Within B3LYP-D4/C-PCM, the fourth transition state in the aqueous cleavage of the Si-N bond of Si(NH2)F2-N(SiH3)2 (a cluster model of silicon nitride) by OH⁻ with N(CH3)4⁺ (3 further explicit waters, etchant at 1 mol/L, its parts already together, associative path; at this point: Si-N breaks) is found to have a d(Si–N) for the bond to the leaving group of 2.549 Å and an imaginary frequency (absolute value) of 91 cm⁻¹.
Within HSE06, Al on Si's site near the interface of SiO2 on the polar faces of Al0.25Ga0.75N (5.7 Å into the amorphous SiO2 from interface 2, the N face, (000-1), of Al0.25Ga0.75N against SiO2, at a site bonded to 4 O) (remark: one site in one model; includes a wider rearrangement of the stack; involves a charge at which the stack's own anions bond to each other; not converged with the cell's size; this method missed its lab check) is found to have an effective U for charge state +1 of -0.29 eV.